Calculated properties

LDA (VWN) predicts that Ag2SnSbSe4 (space group #10) has a density of states N(E) averaged over approximately EF ± 0.2 eV of 0.228 states/eV per atom. PBEsol predicts that CaPb3 (space group #221) (-3% biaxial strain in (001), no Poisson relaxation) (remark: doubtful) has a density of states N(E) averaged over approximately EF ± 0.2 eV of 0.437 states/eV per atom and a mean Fermi velocity ⟨vF⟩ of 5.120 10⁵ m/s. PET-OMat-S (machine-learned potential) predicts that Sc3Co2Zn (space group #123) has a G_Hill of 46.51 GPa, a Young's modulus E in the Hill approximation of 120.2 GPa, a c11 of 162.2 GPa, a c12 of 77.72 GPa, a c13 of 67.66 GPa and a c33 of 127.6 GPa. HSE06 predicts that CaRuFeP2 (space group I-4m2) (on the lattice of SrRuFeP2) has a density of states N(E) averaged over approximately EF ± 0.2 eV of 0.301 states/eV per atom. PBEsol predicts that Sr4PbSe5 (space group I4/mmm) (on the lattice of Sr4PbS5) has a me* of 0.16 m_0. LDA gives Sc2HfZr2Co2 (space group P1) (+2% uniaxial strain along [100]) (remark: doubtful: the average over energy may be far from the value at the Fermi level itself, and can even change the other way) a density of states N(E) averaged over approximately EF ± 0.4 eV of 1.169 states/eV per atom. N12 gives IrCuS4 (space group #65) a density of states N(E) averaged over approximately EF ± 0.2 eV of 0.959 states/eV per atom. PET-OMat-S (machine-learned potential) gives Mg6S2SeTe3 (space group #156) a c44 of 10.81 GPa, a Poisson's ratio (Voigt–Reuss–Hill average) of 0.344, a vL (polycrystal) of 4.269 km/s, a transverse sound velocity vt of the polycrystalline aggregate of 2.084 km/s and a Debye temperature ΘD from the average sound velocity of 226.6 K. SevenNet-l3i5 (machine-learned potential) gives Au4Ag (space group #87) a bulk elastic modulus of 125 GPa. vdW-DF-C09 predicts that BaOsN3 (space group #26) (remark: doubtful: it includes the strain energy of another functional's geometry) has an E_form of -0.46 eV per atom. PBEsol gives Y3C2 (space group #166) (at a pressure of 5 GPa) a density of states N(E) averaged over approximately EF ± 0.2 eV of 0.437 states/eV per atom. r2SCAN gives La4Ni8CuAgSb6 (space group #121) a mean atomic volume of 19.4 Å^3/atom. rSCAN predicts that wurtzite boron monophosphide has a me* of 0.34 m_0. In the lab, BP (zincblende, F-43m) shows an electron mass of 0.67 m_e (300 K). HSEsol predicts that BaCu2O2 (space group #141) (+3% isotropic strain within the (110) plane) has a calculated smallest valence-to-conduction band gap at the same k-point of 2.820 eV. PBEsol predicts that La5PSb4 (space group I4/mmm) (+3.6% biaxial strain in the (001) plane) has a density of states N(E) averaged over approximately EF ± 0.2 eV of 0.123 states/eV per atom, an energy relative to the unstrained structure of 36.03 meV/atom and a mean in-plane stress σ∥ (positive = tensile) of 4.557 GPa. LDA predicts that Pb2HfZrO6 (space group Fm-3m) has an E_form of -2.87 eV per atom.